Simulation summary

Crystal; Symmetry; Functional; Result
Ag2Mg3Sc2; C2/m, monoclinic; r²SCAN; "plasma frequency 4.26 eV; rms Fermi velocity 4.77 ×10⁵ m/s; resistivity times mean free path 13.9 ×10⁻¹⁶ Ω m²; lowest plasma frequency 3.92 eV; highest plasma frequency 4.67 eV; resistivity times mean free path along best axis 12.2 ×10⁻¹⁶ Ω m²"
MgRh2Sb; Fm-3m; r²SCAN; "plasma frequency 4.91 eV; rms Fermi velocity 5.41 ×10⁵ m/s; resistivity times mean free path 12.1 ×10⁻¹⁶ Ω m²; spin polarisation of current 53 %"
ScAg2Cs3F9; P-3m1, trigonal; r²SCAN; "plasma frequency 0.51 eV; rms Fermi velocity 0.92 ×10⁵ m/s; resistivity times mean free path 211 ×10⁻¹⁶ Ω m²; lowest plasma frequency 0.28 eV; highest plasma frequency 0.59 eV; resistivity times mean free path along best axis 170 ×10⁻¹⁶ Ω m²"
PtRuYSi2; I-4m2, tetragonal; r²SCAN; "plasma frequency 4.36 eV; rms Fermi velocity 5.35 ×10⁵ m/s; resistivity times mean free path 16.3 ×10⁻¹⁶ Ω m²; lowest plasma frequency 3.79 eV; highest plasma frequency 5.32 eV; resistivity times mean free path along best axis 12.0 ×10⁻¹⁶ Ω m²"
Bi5Ag2Sr5; C2/m, monoclinic; r²SCAN+rVV10; "plasma frequency 2.08 eV; rms Fermi velocity 3.94 ×10⁵ m/s; resistivity times mean free path 49.0 ×10⁻¹⁶ Ω m²; lowest plasma frequency 1.06 eV; highest plasma frequency 3.16 eV; resistivity times mean free path along best axis 21.8 ×10⁻¹⁶ Ω m²"
TiLa2N3; C2/c, monoclinic; r²SCAN; "plasma frequency 1.74 eV; rms Fermi velocity 2.27 ×10⁵ m/s; resistivity times mean free path 40.0 ×10⁻¹⁶ Ω m²; lowest plasma frequency 1.39 eV; highest plasma frequency 2.02 eV; resistivity times mean free path along best axis 31.1 ×10⁻¹⁶ Ω m²"
Pd9Y2La; P4/mmm, tetragonal; r²SCAN; "plasma frequency 4.09 eV; rms Fermi velocity 6.66 ×10⁵ m/s; resistivity times mean free path 20.3 ×10⁻¹⁶ Ω m²; lowest plasma frequency 3.55 eV; highest plasma frequency 4.33 eV; resistivity times mean free path along best axis 18.0 ×10⁻¹⁶ Ω m²"
IrNi2Co; Pmm2, orthorhombic; r²SCAN; "plasma frequency 5.18 eV; rms Fermi velocity 3.30 ×10⁵ m/s; resistivity times mean free path 7.86 ×10⁻¹⁶ Ω m²; lowest plasma frequency 4.57 eV; highest plasma frequency 5.84 eV; resistivity times mean free path along best axis 6.28 ×10⁻¹⁶ Ω m²"